r2SCAN with semicore states run on amorphous InGaZnO4 (cooled at 270 K/ps), O atom (bonded to 1 Ga and 3 Zn at 1.89 to 2.04 Å), defect-free, quenched sample 4 (remark: such values missed their lab check; a learned potential made the glass) finished: ¹⁷O C_Q = -2.08 MHz